DFT results

We ran M05-2X on Tl substituting for In in In2ZrF6 [P-3m1] (16.7% Tl) and found that its calculated largest eigenvalue gap in the neighborhood of the Fermi level is 6.192 eV and its calculated energy separation between the highest filled and lowest empty states is 6.192 eV. When a neutral tellurium-on-zirconium antisite in PdTe4Zr [P-3m1] (24-atom cell) is calculated with rev-vdW-DF2, the N(E) within ~0.4 eV of EF is 0.454 states/eV per atom. We ran HISS on a two-dimensional (2D) nanosheet of Mo2SSe2Te [Cm] (2 layers) and found that its calculated band gap is 1.72 eV. When Al2As5GaIn2 (100) [C2] (18.5 Å film) is calculated with DFT-PBEsol, the ionisation energy is 4.74 eV. We ran SG4 on Cu5Si [Cm] and found that its N(E) within ~0.4 eV of EF is 0.296 states/eV per atom. When GaO3Si (10-10) [P-31m] (8.1 Å film) is calculated with vdW-DF2, the electron affinity (EA) is 4.64 eV. We ran DFT (LDA) on AlFe3 [Immm] and found that its net magnetization is 1.34 μ_B/atom. When AlFe3 (Fm-3m) is measured, the saturation moment per atom is 1.3 μB. When a neutral molybdenum vacancy in Mo2PtTi [P42/mmc] (32-atom cell) is calculated with DFT-PBEsol, the N(E) within ~0.4 eV of EF is 1.085 states/eV per atom. We ran DFT (LDA) on a tin-for-scandium substitution in Al2N4ScY [P2/m] (1 in 4) (remark: doubtful: it includes the strain energy of another functional's geometry) and found that its substitution energy E_sub is 5.70 eV. When a neutral sulfur-on-selenium antisite (site 5 of 5) in CdSSe5Zn5 [Cm] (36-atom cell) is calculated with DFT-HSE06, the calculated largest eigenvalue gap in the neighborhood of the Fermi level is 2.240 eV and the calculated energy separation between the highest filled and lowest empty states is 2.240 eV. When the (001) surface of ZrMoSi [Pnma] (12.3 Å film) is calculated with DFT-r2SCAN, the surface energy per unit area is 2.53 J/m^2. We ran DFT-PBEsol on an arsenic-for-silicon substitution in alpha-Si2Sr (1 in 16) and found that its substitution energy E_sub is -0.09 eV. We ran DFT (LDA) on Ag substituting for Ti in Ti2GaC MAX phase [P63/mmc] (1 in 16) (remark: doubtful: it includes the strain energy of another functional's geometry) and found that its substitution energy E_sub is 4.12 eV. We ran r²SCAN+rVV10 on Al4FeGe2Sc2 (101) [I4/mmm] (7.8 Å film) (remark: doubtful: it includes the strain energy of another functional's geometry) and found that its surface energy per unit area is 1.78 J/m^2. We ran DFT-HSE06 on a neutral lead vacancy (site 3 of 4) in Pb8S4Se3Te [P-1] (32-atom cell) and found that its calculated largest eigenvalue gap in the neighborhood of the Fermi level is 1.098 eV and its calculated energy separation between the highest filled and lowest empty states is 0.000 eV. We ran r²SCAN+rVV10 on a zirconium-for-titanium substitution (site 2 of 5) in HfN4O6Ti5 [Cm] (1 in 15) and found that its substitution energy E_sub is -0.48 eV. When a tungsten-for-zirconium substitution (14-fold site) in Si3Zr5 [Fmmm] (1 in 20) is calculated with r²SCAN+SOC, the N(E) within ~0.4 eV of EF is 0.850 states/eV per atom. We ran DFT-PBEsol on a neutral platinum vacancy (next to 4 Co, 4 Ni and 4 Pt) in CoNi2Pt2 [I4mm] (25-atom cell, from the pure elements) and found that its formation enthalpy is 2.01 eV. When Al5Co2 (11-20) [R-3m] (6.9 Å film) is calculated with DFT-r2SCAN (remark: doubtful: it includes the strain energy of another functional's geometry), the surface energy per unit area is 1.47 J/m^2. We ran SG4 on Au4InSi (100) [P-1] (8.9 Å film) (remark: doubtful: the cells may differ in a second way, such as a distortion that only some of them made, so their differences needn't come from the stated change) and found that its N(E) within ~0.2 eV of EF is 0.361 states/eV per atom. We ran DFT-PBEsol on Zr5Se4 [I4/m] and found that its N(E) within ~0.2 eV of EF is 0.644 states/eV per atom. We ran DFT-PBEsol on a (11-20)-oriented film of BaGeZn (about 9 Å thick) and found that its cell parameter a is 7.586 Å, its b lattice parameter is 9.677 Å, its average nearest-neighbor distance ⟨dNN⟩ is 2.707 Å and its thickness t measured between outermost atomic centres is 6.831 Å. When the (101) surface of AuAl [P4/nmm] (8.8 Å film) is calculated with DFT-HSE06, the work function φ is 4.28 eV. When Ga2In3PSb4 (100) [Imm2] (6.6 Å film) is calculated with DFT-HSE06, the ionisation energy is 4.86 eV. When BaLa2Zn3 (110) [P4/mmm] (8.0 Å film) is calculated with DFT-PBEsol, the N(E) within ~0.2 eV of EF is 0.985 states/eV per atom. When BeCs4P2 (11-20) [R-3m] (12.0 Å film) is calculated with r²SCAN+SOC, the electron affinity (EA) is 1.22 eV. We ran DFT-r2SCAN on a neutral hafnium-on-cobalt antisite (13-fold site) in BCo6Hf2 [P4/mmm] (36-atom cell) and found that its N(E) within ~0.4 eV of EF is 0.517 states/eV per atom, its spin polarisation in the vicinity of the Fermi level is -34.61 %, its net spin magnetisation per cell is 10.72 μ_B and its largest on-site spin moment is 1.221 μ_B. When Al3Ga2N5 [I-4m2] is calculated with DFT-r2SCAN, the cell parameter a is 3.129 Å and the length of lattice vector c is 22.07 Å. We ran DFT-PBEsol on a (110)-oriented film of Mg3Sr4 (about 9 Å thick, with Ca for the outermost Mg) and found that its calculated band gap is 0.00 eV. We ran DFT (LDA) on the (100) surface of CaIrNiP2 [I-4m2] (9.9 Å film) (remark: doubtful: it includes the strain energy of another functional's geometry) and found that its surface energy per unit area is 1.30 J/m^2. We ran HSE12s on Sn2V (101) [I4/mcm] (10.3 Å film) and found that its N(E) within ~0.2 eV of EF is 0.431 states/eV per atom. We ran DFT-r2SCAN on a neutral Ti vacancy in Ti2Pd5 [P-1] (28-atom cell, Pd-rich) and found that its formation enthalpy is 0.67 eV.